DFT results

Formula	Symmetry	Theory	ε2^inter(0.5 eV)	ε2^inter(0.75 eV)	ε2^inter(1 eV)	ε2^inter(1.25 eV)	ε2^inter(1.5 eV)	ε2^inter(2 eV)
Y6PSe3S2	C2/m	r2SCAN meta-GGA	56	18	8.0	20	11	3.8